Computed values

SevenNet-l3i5 (machine-learned potential) run on hafnium zirconium nitride Hf2Zr3N4 (P-3m1) finished: lowest zone-centre optic mode frequency (negative when imaginary) = 59.86 cm^-1
HSE06 run on lanthanum rhodium hydride LaRhH6 (R-3m) finished: lowest zone-centre optic mode frequency (negative when imaginary) = 79.01 cm^-1
SevenNet-0 (machine-learned potential) run on Mn7Pt intermetallic (P4/mmm) (remark: not the ground state) finished: lowest zone-centre optic mode frequency (negative when imaginary) = 49.93 cm^-1
PET-OMat-S (machine-learned potential) run on WTaSiGe3 (C2) finished: lowest zone-centre optic mode frequency (negative when imaginary) = 101.7 cm^-1
PET-OMat-S (machine-learned potential) run on SrLi2Au2Al2 intermetallic (R-3m) finished: lowest zone-centre optic mode frequency (negative when imaginary) = 34.29 cm^-1
N12 run on CdBe3S3Te (R3m) finished: lowest zone-centre optic mode frequency (negative when imaginary) = 92.94 cm^-1
PBEsol run on silver germanide Ag2Ge3 (P6_3/mmc) finished: lowest zone-centre optic mode frequency (negative when imaginary) = 24.42 cm^-1
MACE-MPA-0 (machine-learned potential) run on W2Ir4CuNi (P4/nmm) finished: lowest zone-centre optic mode frequency (negative when imaginary) = 59.62 cm^-1
PET-OMat-S (machine-learned potential) run on Ni3AuAl2 intermetallic (P6/mmm) finished: lowest zone-centre optic mode frequency (negative when imaginary) = -25.75 cm^-1
MACE-MPA-0 (machine-learned potential) run on Pb5CdSe3Te3 (P3m1) finished: lowest zone-centre optic mode frequency (negative when imaginary) = 23.70 cm^-1
PET-OMat-S (machine-learned potential) run on CuRuNb2 intermetallic (P4/mmm) finished: lowest zone-centre optic mode frequency (negative when imaginary) = 45.93 cm^-1
PET-OMat-S (machine-learned potential) run on tungsten iron antimonide W2Fe3Sb (P6_3/mmc) finished: lowest zone-centre optic mode frequency (negative when imaginary) = 44.77 cm^-1
MACE-MPA-0 (machine-learned potential) run on PtCoCu2Al6 intermetallic (P3m1) finished: lowest zone-centre optic mode frequency (negative when imaginary) = 80.24 cm^-1
rVV10 run on C5H5BrNO4Re (P-1), at 1 GPa finished: lowest zone-centre optic mode frequency (negative when imaginary) = 24.59 cm^-1
HSE06 run on CuZrN2 (P3m1) finished: lowest zone-centre optic mode frequency (negative when imaginary) = 80.14 cm^-1
PBEsol run on iron bismuth selenide Fe5BiSe4 (Immm) (remark: not the ground state; doubtful: it relaxed to a cell whose proportions differ from the given one's by over 8%) finished: lowest zone-centre optic mode frequency (negative when imaginary) = -115.3 cm^-1
PBEsol run on Ti2MnPt2CuIn2 (P-4m2) finished: lowest zone-centre optic mode frequency (negative when imaginary) = 34.42 cm^-1
PBEsol run on cesium sodium arsenide CsNa2As (R-3m) finished: lowest zone-centre optic mode frequency (negative when imaginary) = 29.04 cm^-1
MACE-MPA-0 (machine-learned potential) run on AlPTe2Se2 (P1) finished: lowest zone-centre optic mode frequency (negative when imaginary) = 44.43 cm^-1
PET-OMat-S (machine-learned potential) run on Mg2Hg5Se2Te5 (R3m) finished: lowest zone-centre optic mode frequency (negative when imaginary) = 15.39 cm^-1
PET-OMat-S (machine-learned potential) run on Al3RhCo4Ir4 intermetallic (P2/m) finished: lowest zone-centre optic mode frequency (negative when imaginary) = 39.33 cm^-1
MACE-MPA-0 (machine-learned potential) run on calcium tantalum titanium oxide Ca3TaTi2O9 (P-3m1) finished: lowest zone-centre optic mode frequency (negative when imaginary) = -143.6 cm^-1
MACE-MPA-0 (machine-learned potential) run on Nb3SnO6 (P6322) finished: lowest zone-centre optic mode frequency (negative when imaginary) = 23.15 cm^-1
vdW-DF-cx run on Cu3PS4 (P-43m) finished: lowest zone-centre optic mode frequency (negative when imaginary) = 50.53 cm^-1